DFT results

Calculations on lutetium and niobium co-doped tetragonal-phase ZrO2 (P42/nmc), at 12.5% and 12.5% of cation sites, respectively (zero stress, one Zr24Lu4Nb4O64 special quasirandom structure (SQS)) with r2SCAN+rVV10 (remark: not checked against measurements) yield a shortest edge of the pseudocubic cell of 5.092 Å, a middle edge of the pseudocubic cell of 5.109 Å and a longest edge of the pseudocubic cell of 5.189 Å.

Calculations on tetragonal (P42/nmc) Hf0.5Zr0.5O2 with Al on 3.12% of the cation sites and Ta on 3.12% of the cation sites (stress-free, one quasi-random Hf15Zr15AlTaO64 cell) with r²SCAN (remark: not checked against measurements) yield a shortest edge of the pseudocubic cell of 5.069 Å, a middle edge of the pseudocubic cell of 5.075 Å and a longest edge of the pseudocubic cell of 5.223 Å.

With r2SCAN+rVV10, we obtain for antimony-doped tetragonal ZrO2 (space group P42/nmc) with Sb on 18.8% of its cation sites and compensating vacancies on 4.69% of its O sites (zero stress, one Zr26Sb6O61 special quasirandom structure (SQS)) (remark: not checked against measurements; the tetragonal cell is distorted, and is tetragonal only on average) a shortest edge of the pseudocubic cell of 5.137 Å, a middle edge of the pseudocubic cell of 5.145 Å and a longest edge of the pseudocubic cell of 5.244 Å.

Calculations on La-doped monoclinic ZrO2 (P21/c) with La on 6.25% of cation sites and charge-compensating vacancies on 1.56% of O sites (epitaxially strained to the (111) plane of the polar phase at 0% biaxial strain, in its own lowest-energy orientation, single Zr30La2O63 SQS) with r2SCAN+rVV10 (remark: not checked against measurements; the monoclinic phase is strongly distorted) yield a shortest edge of the pseudocubic cell of 4.974 Å, a middle edge of the pseudocubic cell of 5.112 Å and a longest edge of the pseudocubic cell of 5.316 Å.

Calculations on monoclinic (P21/c) Hf0.5Zr0.5O2 with Gd on 6.25% of the cation sites and F on 3.12% of the anion sites (stress-free, one quasi-random Hf15Zr15Gd2O62F2 cell) with r2SCAN+rVV10 (remark: not checked against measurements) yield a shortest edge of the pseudocubic cell of 5.144 Å, a middle edge of the pseudocubic cell of 5.225 Å and a longest edge of the pseudocubic cell of 5.300 Å.

Calculations on P42/nmc-phase Hf0.5Zr0.5O2 with 6.25% Sn cation substitution and uncompensated vacancies on 1.56% of the O sites (zero stress, one Hf15Zr15Sn2O63 special quasirandom structure (SQS)) with HSE (remark: not checked against measurements; the tetragonal cell is distorted, and is tetragonal only on average) yield a shortest edge of the pseudocubic cell of 5.074 Å, a middle edge of the pseudocubic cell of 5.075 Å and a longest edge of the pseudocubic cell of 5.220 Å.

With r2SCAN+rVV10, we obtain for tetragonal (P42/nmc) Hf0.5Zr0.5O2 with Ba on 3.12% of the cation sites and compensating vacancies on 1.56% of the O sites (clamped to the polar phase's (111) plane at +3% biaxial strain, in its own lowest orientation, one quasi-random Zr16Hf15BaO63 cell) (remark: not checked against measurements; the tetragonal cell is distorted, and is tetragonal only on average) a shortest edge of the pseudocubic cell of 5.154 Å, a middle edge of the pseudocubic cell of 5.183 Å and a longest edge of the pseudocubic cell of 5.213 Å.

Calculations on Ce-doped t-HfO2 (P42/nmc, 6.25% Ce on cation sites) (epitaxially strained to the (001) plane of the polar phase at -2% biaxial strain, in its own lowest-energy orientation, single Hf30Ce2O64 SQS) with GGA-PBEsol (remark: not checked against measurements) yield a shortest edge of the pseudocubic cell of 4.944 Å, a middle edge of the pseudocubic cell of 5.142 Å and a longest edge of the pseudocubic cell of 5.199 Å.

Calculations on antipolar Pbca Hf0.5Zr0.5O2 co-doped with 6.25% Gd and 3.12% Si on the cation sublattice and charge-compensated by 1.56% vacancies on the O sublattice (zero stress, one Zr15Hf14Gd2SiO63 special quasirandom structure (SQS)) with GGA-PBEsol (remark: not checked against measurements) yield a shortest edge of the pseudocubic cell of 5.033 Å, a middle edge of the pseudocubic cell of 5.086 Å and a longest edge of the pseudocubic cell of 5.233 Å.

With r2SCAN+rVV10, we obtain for monoclinic (P21/c) HfO2 with Ti on 6.25% of the cation sites (stress-free, one quasi-random Hf30Ti2O64 cell) (remark: not checked against measurements) a shortest edge of the pseudocubic cell of 5.073 Å, a middle edge of the pseudocubic cell of 5.165 Å and a longest edge of the pseudocubic cell of 5.252 Å.

Calculations on Y-doped monoclinic Hf0.5Zr0.5O2 (P21/c) with Y on 12.5% of cation sites and charge-compensating vacancies on 3.12% of O sites (epitaxially strained to the (001) plane of the polar phase at -2% biaxial strain, in its own lowest-energy orientation, single Hf14Zr14Y4O62 SQS) with DFT-LDA (remark: not checked against measurements) yield a shortest edge of the pseudocubic cell of 4.935 Å, a middle edge of the pseudocubic cell of 5.091 Å and a longest edge of the pseudocubic cell of 5.352 Å.

Calculations on antipolar orthorhombic (Pbca) Hf0.5Zr0.5O2 with Si on 6.25% of the cation sites and uncompensated vacancies on 3.12% of the O sites (stress-free, one quasi-random Hf15Zr15Si2O62 cell) with DFT-LDA (remark: not checked against measurements) yield a shortest edge of the pseudocubic cell of 4.959 Å, a middle edge of the pseudocubic cell of 5.004 Å and a longest edge of the pseudocubic cell of 5.166 Å.

Calculations on tetragonal (P42/nmc) Hf0.5Zr0.5O2 co-doped with Gd on 12.5% and Si on 6.25% of the cation sites, with compensating vacancies on 3.12% of the O sites (zero stress, one Hf13Zr13Gd4Si2O62 special quasirandom structure (SQS)) with DFT-LDA (remark: not checked against measurements; the tetragonal cell is distorted, and is tetragonal only on average) yield a shortest edge of the pseudocubic cell of 5.033 Å, a middle edge of the pseudocubic cell of 5.079 Å and a longest edge of the pseudocubic cell of 5.095 Å.

Calculations on P21/c Hf0.5Zr0.5O2 with 12.5% of the cations replaced by Ga and 12.5% by Nb (zero stress, one Hf12Zr12Ga4Nb4O64 special quasirandom structure (SQS)) with GGA-PBEsol (remark: not checked against measurements) yield a shortest edge of the pseudocubic cell of 5.066 Å, a middle edge of the pseudocubic cell of 5.110 Å and a longest edge of the pseudocubic cell of 5.290 Å.

Calculations on the polar Pca2₁ phase of Hf0.5Zr0.5O2 with 6.25 cat.% La and compensating vacancies on 1.56% of O sites (epitaxially strained to the (001) plane of the polar phase at 0% biaxial strain, in its own lowest-energy orientation, single Hf15Zr15La2O63 SQS) with r²SCAN (remark: not checked against measurements) yield a shortest edge of the pseudocubic cell of 5.078 Å, a middle edge of the pseudocubic cell of 5.124 Å and a longest edge of the pseudocubic cell of 5.298 Å.

With DFT-LDA, we obtain for Ge-doped t-ZrO2 (P42/nmc, 6.25% Ge on cation sites) (epitaxially strained to the (111) plane of the polar phase at +3% biaxial strain, in its own lowest-energy orientation, single Zr30Ge2O64 SQS) (remark: not checked against measurements; the tetragonal cell is distorted, and is tetragonal only on average) a shortest edge of the pseudocubic cell of 5.058 Å, a middle edge of the pseudocubic cell of 5.094 Å and a longest edge of the pseudocubic cell of 5.198 Å.

Calculations on monoclinic (P21/c) HfO2 with Gd on 6.25% of the cation sites and compensating vacancies on 1.56% of the O sites (clamped to the polar phase's (001) plane at +2% biaxial strain, in its own lowest orientation, one quasi-random Hf30Gd2O63 cell) with r²SCAN (remark: not checked against measurements) yield a shortest edge of the pseudocubic cell of 5.150 Å, a middle edge of the pseudocubic cell of 5.164 Å and a longest edge of the pseudocubic cell of 5.372 Å.

Calculations on Hf0.5Zr0.5O2:Ti (6.25 cat%) in the monoclinic P21/c phase (epitaxially strained to the (001) plane of the polar phase at +3% biaxial strain, in its own lowest-energy orientation, single Hf15Zr15Ti2O64 SQS) with GGA-PBEsol (remark: not checked against measurements) yield a shortest edge of the pseudocubic cell of 5.072 Å, a middle edge of the pseudocubic cell of 5.164 Å and a longest edge of the pseudocubic cell of 5.391 Å.

Calculations on dual cation-doped m-Hf0.5Zr0.5O2 (P21/c) with Y on 12.5% and Ti on 6.25% of cation sites and charge-compensating vacancies on 3.12% of O sites (zero stress, one Hf13Zr13Y4Ti2O62 special quasirandom structure (SQS)) with r2SCAN+rVV10 (remark: not checked against measurements) yield a shortest edge of the pseudocubic cell of 5.152 Å, a middle edge of the pseudocubic cell of 5.225 Å and a longest edge of the pseudocubic cell of 5.267 Å.

Calculations on ZrO2:C (12.5 cat%) in the monoclinic P21/c phase (zero stress, one Zr28C4O64 special quasirandom structure (SQS)) with HSE (remark: not checked against measurements) yield a shortest edge of the pseudocubic cell of 5.150 Å, a middle edge of the pseudocubic cell of 5.221 Å and a longest edge of the pseudocubic cell of 5.347 Å.

With DFT-LDA, we obtain for antipolar orthorhombic (Pbca) HfO2 with Ca on 3.12% of the cation sites and compensating vacancies on 1.56% of the O sites (clamped to the polar phase's (001) plane at +1% biaxial strain, in its own lowest orientation, one quasi-random Hf31CaO63 cell) (remark: not checked against measurements) a shortest edge of the pseudocubic cell of 4.924 Å, a middle edge of the pseudocubic cell of 5.030 Å and a longest edge of the pseudocubic cell of 5.237 Å.

With r2SCAN+rVV10, we obtain for europium-doped tetragonal Hf0.5Zr0.5O2 (space group P42/nmc) with Eu on 6.25% of its cation sites and compensating vacancies on 1.56% of its O sites (zero stress, one Hf15Zr15Eu2O63 special quasirandom structure (SQS)) (remark: not checked against measurements) a shortest edge of the pseudocubic cell of 5.098 Å, a middle edge of the pseudocubic cell of 5.104 Å and a longest edge of the pseudocubic cell of 5.179 Å.

Calculations on dual cation-doped m-HfO2 (P21/c) with Gd on 12.5% and Ti on 6.25% of cation sites and charge-compensating vacancies on 3.12% of O sites (zero stress, one Hf26Gd4Ti2O62 special quasirandom structure (SQS)) with r2SCAN+rVV10 (remark: not checked against measurements) yield a shortest edge of the pseudocubic cell of 5.140 Å, a middle edge of the pseudocubic cell of 5.216 Å and a longest edge of the pseudocubic cell of 5.260 Å.

Calculations on Ba-doped monoclinic ZrO2 (P21/c) with Ba on 6.25% of cation sites and charge-compensating vacancies on 3.12% of O sites (zero stress, one Zr30Ba2O62 special quasirandom structure (SQS)) with DFT-LDA (remark: not checked against measurements) yield a shortest edge of the pseudocubic cell of 5.067 Å, a middle edge of the pseudocubic cell of 5.239 Å and a longest edge of the pseudocubic cell of 5.245 Å.

With GGA-PBEsol, we obtain for Fe-doped Pbcn HfO2 (18.8 cat.% Fe) with compensating O vacancies on 4.69% of O sites (zero stress, one Hf26Fe6O61 special quasirandom structure (SQS)) (remark: not checked against measurements) a shortest edge of the pseudocubic cell of 4.872 Å, a middle edge of the pseudocubic cell of 5.174 Å and a longest edge of the pseudocubic cell of 5.678 Å.

Calculations on P21/c ZrO2 with 6.25% of the cations replaced by Y and 6.25% by Ta (zero stress, one Zr28Y2Ta2O64 special quasirandom structure (SQS)) with HSE (remark: not checked against measurements) yield a shortest edge of the pseudocubic cell of 5.157 Å, a middle edge of the pseudocubic cell of 5.201 Å and a longest edge of the pseudocubic cell of 5.331 Å.

Calculations on Lu-doped monoclinic Hf0.5Zr0.5O2 (P21/c) with Lu on 6.25% of cation sites and charge-compensating vacancies on 1.56% of O sites (epitaxially strained to the (111) plane of the polar phase at +2% biaxial strain, in its own lowest-energy orientation, single Hf15Zr15Lu2O63 SQS) with GGA-PBEsol (remark: not checked against measurements) yield a shortest edge of the pseudocubic cell of 4.966 Å, a middle edge of the pseudocubic cell of 5.124 Å and a longest edge of the pseudocubic cell of 5.317 Å.

With GGA-PBEsol, we obtain for tetragonal (P42/nmc) ZrO2 with Al on 6.25% of the cation sites and compensating vacancies on 1.56% of the O sites (clamped to the polar phase's (001) plane at -1% biaxial strain, in its own lowest orientation, one quasi-random Zr30Al2O63 cell) (remark: not checked against measurements) a shortest edge of the pseudocubic cell of 4.983 Å, a middle edge of the pseudocubic cell of 5.075 Å and a longest edge of the pseudocubic cell of 5.188 Å.

With r²SCAN, we obtain for monoclinic HfO2 of space group P21/c doped with La at a 12.5% cation-site fraction and F at a 6.25% anion-site fraction (zero stress, one Hf28La4O60F4 special quasirandom structure (SQS)) (remark: not checked against measurements) a shortest edge of the pseudocubic cell of 5.224 Å, a middle edge of the pseudocubic cell of 5.227 Å and a longest edge of the pseudocubic cell of 5.389 Å.

Calculations on Mg-doped Pbcn HfO2 (6.25 cat.% Mg) with compensating O vacancies on 3.12% of O sites (zero stress, one Hf30Mg2O62 special quasirandom structure (SQS)) with r2SCAN+rVV10 (remark: not checked against measurements) yield a shortest edge of the pseudocubic cell of 4.959 Å, a middle edge of the pseudocubic cell of 5.166 Å and a longest edge of the pseudocubic cell of 5.581 Å.

Calculations on antipolar o-HfO2 (Pbca) doped with 12.5 cat.% Nb and with N on 6.25% of the anion sites (zero stress, one Hf28Nb4O60N4 special quasirandom structure (SQS)) with GGA-PBEsol (remark: not checked against measurements) yield a shortest edge of the pseudocubic cell of 4.972 Å, a middle edge of the pseudocubic cell of 5.037 Å and a longest edge of the pseudocubic cell of 5.208 Å.

With GGA-PBEsol, we obtain for Ga-doped monoclinic ZrO2 (P21/c) with Ga on 12.5% of cation sites and charge-compensating vacancies on 3.12% of O sites (epitaxially strained to the (001) plane of the polar phase at 0% biaxial strain, in its own lowest-energy orientation, single Zr28Ga4O62 SQS) (remark: not checked against measurements) a shortest edge of the pseudocubic cell of 5.036 Å, a middle edge of the pseudocubic cell of 5.236 Å and a longest edge of the pseudocubic cell of 5.249 Å.